{"formula": "amorphous In-Ga oxide (In:Ga = 3:1)", "case": "O atom (bonded to 4 In; 2.83 Å from the defect) at an O vacancy (charge 0; the missing O was bonded to 2 In and 2 Ga; nearest metals Ga at 1.5 Å, Ga at 1.7 Å, In at 2.5 Å, In at 2.7 Å and In at 3.6 Å)", "xc": "LAK on r2SCAN geometries", "remark": "such values missed their lab check; a learned potential made the glass", "quadrupole coupling C_Q of ¹⁷O [MHz]": 1.48}
{"formula": "amorphous Ga-Zn oxide (Ga:Zn = 1:1)", "case": "O atom (bonded to 1 Ga and 2 Zn; to 2 Ga and 2 Zn without the defect; 3.09 Å from the defect) at interstitial H (charge -1; as a hydroxyl; nearest metals Zn at 2.4 Å, Zn at 2.4 Å, Zn at 2.5 Å, Zn at 2.6 Å and Ga at 2.7 Å)", "xc": "r2SCAN meta-GGA", "remark": "such values missed their lab check; a learned potential made the glass; metals trap two of the electrons; includes a lasting rearrangement of the glass", "quadrupole coupling C_Q of ¹⁷O [MHz]": -4.45, "field-gradient asymmetry η": 0.85}
{"formula": "amorphous oxide with a metal composition of In:Ga:Zn = 1:4:1", "case": "O atom (of a hydroxyl; neighbours Ga at 1.89 Å (which has 3 O), In at 2.22 Å (6 O); H at 0.983 Å; 0.98 Å from the defect) at an O vacancy holding two H (charge +2; as one H on metal and a hydroxyl; the missing O was bonded to 3 Ga; nearest metals Ga at 1.5 Å, Zn at 2.9 Å, Ga at 3.0 Å, Ga at 3.0 Å and Ga at 3.0 Å)", "xc": "LAK on r2SCAN geometries", "remark": "such values missed their lab check; a learned potential made the glass; includes a lasting rearrangement of the glass; the sign means little, as η is near 1", "quadrupole coupling C_Q of ¹⁷O [MHz]": -4.67, "field-gradient asymmetry η": 0.96}
{"formula": "amorphous In-Ga-Zn oxide (In:Ga:Zn = 1:2:1)", "case": "O atom (bonded to 2 In, 1 Ga and 1 Zn; to 1 In, 1 Ga and 1 Zn without the defect; 3.05 Å from the defect) at an O vacancy holding one H (charge -1; as H on metal; the missing O was bonded to 2 In and 1 Ga; nearest metals Zn at 1.6 Å, Ga at 1.7 Å, In at 2.3 Å, In at 2.5 Å and In at 3.7 Å)", "xc": "LAK on r2SCAN geometries", "remark": "such values missed their lab check; a learned potential made the glass; metals trap two of the electrons, and in HSE06 such forms are almost never as stable as charge +1", "quadrupole coupling C_Q of ¹⁷O [MHz]": 2.59}
{"formula": "amorphous In-Zn oxide (In:Zn = 1:3)", "case": "O atom (neighbours Zn at 2.05 Å (which has 5 O), In at 2.13 Å (6 O), In at 2.14 Å (6 O), In at 2.28 Å (6 O); 2.55 Å from the defect) at an O vacancy holding one H (charge -1; as H on metal; the missing O was bonded to 1 In and 3 Zn; nearest metals Zn at 1.3 Å, In at 2.0 Å, Zn at 2.1 Å, Zn at 2.3 Å and Zn at 3.1 Å)", "xc": "HSE06 on r2SCAN geometries", "remark": "such values missed their lab check; a learned potential made the glass; it may ionize in a larger cell; metals trap two of the electrons, and in HSE06 such forms are almost never as stable as charge +1", "quadrupole coupling C_Q of ¹⁷O [MHz]": 2.75, "field-gradient asymmetry η": 0.54}
{"formula": "amorphous oxide with a metal composition of In:Ga:Zn = 5:1:3", "case": "O atom (bonded to 1 In, 1 Ga and 1 Zn; 1.79 Å from the defect) at interstitial H (charge +1; as a hydroxyl; nearest metals Ga at 2.5 Å, In at 2.6 Å, In at 2.6 Å, In at 2.9 Å and In at 3.1 Å)", "xc": "LAK on r2SCAN geometries", "remark": "such values missed their lab check; a learned potential made the glass", "quadrupole coupling C_Q of ¹⁷O [MHz]": -3.81}
{"formula": "amorphous oxide with a metal composition of In:Ga:Zn = 4:2:3", "case": "O atom (bonded to 3 In and 1 Zn; 2.51 Å from the defect) at an O vacancy holding two H (charge 0; as two H on metals; the missing O was bonded to 1 In, 1 Ga and 2 Zn; nearest metals Ga at 1.6 Å, Zn at 1.9 Å, In at 2.5 Å, Zn at 2.7 Å and Zn at 3.4 Å)", "xc": "LAK on r2SCAN geometries", "remark": "such values missed their lab check; a learned potential made the glass", "quadrupole coupling C_Q of ¹⁷O [MHz]": 3.63}
{"formula": "amorphous oxide with a metal composition of In:Ga:Zn = 3:1:1", "case": "O atom (bonded to 2 In, 1 Ga and 1 Zn; 2.65 Å from the defect) at an O vacancy holding one H (charge +1; as H on metal; the missing O was bonded to 1 In and 2 Ga; nearest metals Ga at 1.9 Å, Ga at 2.2 Å, In at 2.8 Å, In at 3.4 Å and In at 3.5 Å)", "xc": "HSE06 on r2SCAN geometries", "remark": "such values missed their lab check; a learned potential made the glass", "quadrupole coupling C_Q of ¹⁷O [MHz]": -2.83}
{"formula": "amorphous In-Zn oxide (In:Zn = 5:1)", "case": "O atom (neighbours In at 2.11 Å (which has 5 O), In at 2.23 Å (5 O), In at 2.30 Å (6 O), In at 2.31 Å (6 O); 2.41 Å from the defect) at interstitial H (charge -1; as H on metal; nearest metals In at 1.9 Å, In at 2.0 Å, In at 2.8 Å, Zn at 3.0 Å and In at 3.2 Å)", "xc": "HSE06 on r2SCAN geometries", "remark": "such values missed their lab check; a learned potential made the glass; usually not the lowest form at this charge; includes a lasting rearrangement of the glass", "quadrupole coupling C_Q of ¹⁷O [MHz]": -4.42, "field-gradient asymmetry η": 0.41}
{"formula": "amorphous gallium zinc oxide with an atomic Ga:Zn ratio of 2:1", "case": "O atom (of a hydroxyl; neighbours Zn at 1.98 Å (which has 4 O), Ga at 2.03 Å (5 O); H at 0.968 Å; 0.97 Å from the defect) at interstitial H (charge +1; as a hydroxyl; nearest metals Zn at 2.3 Å, Ga at 2.4 Å, Zn at 2.8 Å, Ga at 3.0 Å and Ga at 3.1 Å)", "xc": "LAK on r2SCAN geometries", "remark": "such values missed their lab check; a learned potential made the glass", "quadrupole coupling C_Q of ¹⁷O [MHz]": -6.33, "field-gradient asymmetry η": 0.42}
{"formula": "amorphous gallium zinc oxide with an atomic Ga:Zn ratio of 1:5", "case": "O atom (bonded to 1 Ga and 3 Zn; 3.69 Å from the defect) at interstitial H (charge -1; as a hydroxyl; nearest metals Ga at 2.2 Å, Ga at 2.5 Å, Zn at 2.6 Å, Zn at 2.6 Å and Zn at 2.9 Å)", "xc": "LAK on r2SCAN geometries", "remark": "such values missed their lab check; a learned potential made the glass; it may ionize in a larger cell; metals trap two of the electrons, and in HSE06 such forms are almost never as stable as charge +1", "quadrupole coupling C_Q of ¹⁷O [MHz]": 3.28}
{"formula": "amorphous In-Ga-Zn oxide (In:Ga:Zn = 3:2:1)", "case": "O atom (bonded to 3 In and 1 Ga at 2.06 to 2.26 Å), defect-free, quenched sample 4", "xc": "r2SCAN meta-GGA", "remark": "such values missed their lab check; a learned potential made the glass", "quadrupole coupling C_Q of ¹⁷O [MHz]": -2.58, "field-gradient asymmetry η": 0.67}
{"formula": "amorphous oxide with a metal composition of In:Ga:Zn = 2:1:3", "case": "O atom (bonded to 1 In, 1 Ga and 1 Zn at 1.82 to 2.13 Å), defect-free, quenched sample 5", "xc": "HSE06 on r2SCAN geometries", "remark": "such values missed their lab check; a learned potential made the glass", "quadrupole coupling C_Q of ¹⁷O [MHz]": 4.43}
{"formula": "amorphous indium gallium oxide with an atomic In:Ga ratio of 2:1", "case": "O atom (bonded to 3 In; 3.55 Å from the defect) at an O vacancy with one H 2.6 Å away (charge -1; as H on metal; the missing O was bonded to 3 In and 1 Ga; the metals nearest to the vacant site are In at 1.7 Å, Ga at 2.2 Å, In at 2.2 Å, Ga at 2.5 Å and Ga at 3.5 Å)", "xc": "LAK on r2SCAN geometries", "remark": "such values missed their lab check; a learned potential made the glass; metals trap two of the electrons, and in HSE06 such forms are almost never as stable as charge +1; the sign means little, as η is near 1", "quadrupole coupling C_Q of ¹⁷O [MHz]": 2.99}
{"formula": "amorphous oxide with a metal composition of In:Ga:Zn = 2:3:1", "case": "O atom (bonded to 2 In, 1 Ga and 1 Zn at 1.87 to 2.23 Å), defect-free, quenched sample 8", "xc": "r2SCAN meta-GGA", "remark": "such values missed their lab check; a learned potential made the glass", "quadrupole coupling C_Q of ¹⁷O [MHz]": 2.84, "field-gradient asymmetry η": 0.81}
{"formula": "amorphous indium gallium oxide with an atomic In:Ga ratio of 1:5", "case": "O atom (bonded to 1 In and 2 Ga; 2.89 Å from the defect) at interstitial H (charge -1; as H on metal; nearest metals Ga at 1.5 Å, In at 2.2 Å, Ga at 2.7 Å, Ga at 3.1 Å and Ga at 3.2 Å)", "xc": "r2SCAN meta-GGA", "remark": "such values missed their lab check; a learned potential made the glass; usually not the lowest form at this charge", "quadrupole coupling C_Q of ¹⁷O [MHz]": 5.22, "field-gradient asymmetry η": 0.42}
{"formula": "amorphous indium zinc oxide with an atomic In:Zn ratio of 1:5", "case": "O atom (bonded to 1 In and 2 Zn; 2.81 Å from the defect) at an O vacancy (charge 0; the missing O was bonded to 1 In and 3 Zn; nearest metals Zn at 1.7 Å, Zn at 1.7 Å, Zn at 1.7 Å, In at 2.5 Å and In at 3.4 Å)", "xc": "LAK on r2SCAN geometries", "remark": "such values missed their lab check; a learned potential made the glass", "quadrupole coupling C_Q of ¹⁷O [MHz]": 3.22}
{"formula": "amorphous oxide with a metal composition of In:Ga:Zn = 3:1:2", "case": "O atom (bonded to 3 In and 1 Ga; 3.23 Å from the defect) at an O vacancy holding one H (charge -1; as H on metal; the missing O was bonded to 1 In and 2 Zn; nearest metals Zn at 1.8 Å, In at 1.9 Å, Zn at 1.9 Å, In at 3.1 Å and Ga at 3.5 Å)", "xc": "HSE06 on r2SCAN geometries", "remark": "such values missed their lab check; a learned potential made the glass; it may ionize in a larger cell; metals trap two of the electrons, and in HSE06 such forms are almost never as stable as charge +1", "quadrupole coupling C_Q of ¹⁷O [MHz]": -2.14}
{"formula": "low-density amorphous InGaZnO4 (4.75 g/cm³)", "case": "O atom (bonded to 2 In and 1 Zn; 2.22 Å from the defect) at interstitial H (charge -1; as a hydroxyl; nearest metals In at 2.5 Å, Zn at 2.7 Å, Zn at 2.7 Å, In at 3.6 Å and Ga at 3.6 Å)", "xc": "HSE06 on r2SCAN geometries", "remark": "such values missed their lab check; a learned potential made the glass; metals trap two of the electrons, and in HSE06 such forms are almost never as stable as charge +1", "quadrupole coupling C_Q of ¹⁷O [MHz]": 5.32}
{"formula": "amorphous indium gallium oxide with an atomic In:Ga ratio of 1:1", "case": "O atom (bonded to 1 In and 2 Ga; 2.65 Å from the defect) at interstitial H (charge -1; as H on metal; nearest metals Ga at 1.5 Å, Ga at 1.7 Å, Ga at 2.9 Å, In at 3.0 Å and In at 3.3 Å)", "xc": "r2SCAN meta-GGA", "remark": "such values missed their lab check; a learned potential made the glass; usually not the lowest form at this charge", "quadrupole coupling C_Q of ¹⁷O [MHz]": 5.34, "field-gradient asymmetry η": 0.65}
{"formula": "amorphous gallium zinc oxide with an atomic Ga:Zn ratio of 1:2", "case": "O atom (bonded to 2 Ga and 1 Zn; 2.88 Å from the defect) at an O vacancy (charge 0; the missing O was bonded to 3 Ga and 1 Zn; nearest metals Ga at 1.6 Å, Ga at 1.7 Å, Ga at 2.1 Å, Zn at 2.4 Å and Ga at 3.1 Å)", "xc": "r2SCAN meta-GGA", "remark": "such values missed their lab check; a learned potential made the glass", "quadrupole coupling C_Q of ¹⁷O [MHz]": 5.54, "field-gradient asymmetry η": 0.38}
{"formula": "amorphous Ga2O3", "case": "O atom (bonded to 3 Ga; 3.62 Å from the defect) at an O vacancy (charge 0; the missing O was bonded to 3 Ga; nearest metals Ga at 1.4 Å, Ga at 1.7 Å, Ga at 2.3 Å, Ga at 3.3 Å and Ga at 3.4 Å)", "xc": "HSE06 on r2SCAN geometries", "remark": "such values missed their lab check; a learned potential made the glass; includes a lasting rearrangement of the glass", "quadrupole coupling C_Q of ¹⁷O [MHz]": 5.80}
{"formula": "amorphous gallium zinc oxide with an atomic Ga:Zn ratio of 5:1", "case": "O atom (bonded to 3 Ga; 2.58 Å from the defect) at an O vacancy (charge 0; the missing O was bonded to 3 Ga; nearest metals Ga at 1.5 Å, Ga at 1.6 Å, Ga at 2.8 Å, Ga at 3.1 Å and Ga at 3.7 Å)", "xc": "HSE06 on r2SCAN geometries", "remark": "such values missed their lab check; a learned potential made the glass", "quadrupole coupling C_Q of ¹⁷O [MHz]": 5.87}
{"formula": "amorphous In-Ga-Zn oxide (In:Ga:Zn = 4:1:1)", "case": "O atom (bonded to 1 In, 1 Ga and 1 Zn; 3.51 Å from the defect) at an O vacancy (charge +2; the missing O was bonded to 2 In and 1 Ga; nearest metals In at 2.5 Å, Ga at 2.6 Å, In at 2.6 Å, In at 3.2 Å and In at 3.5 Å)", "xc": "LAK on r2SCAN geometries", "remark": "such values missed their lab check; a learned potential made the glass", "quadrupole coupling C_Q of ¹⁷O [MHz]": 4.32}